PBEsol on HSE06 geometries run on magnesia (space group Fm3̄m, no. 225), F-for-O substitution complexed with a Mg vacancy defect (FO–VMg), charge 0, spin 1/2, about C4v symmetry, nucleus: Mg with 6 O at 2.04 to 2.15 Å, 2.15 Å from the atom with the most spin, mean of 4 alike (remark: HSE06, which gave the structure, may spread the hole too far) finished: quadrupole coupling eQVzz/h of ²⁵Mg = 1.19 MHz, net spin on the atom (in its Voronoi cell) = -0.004 electrons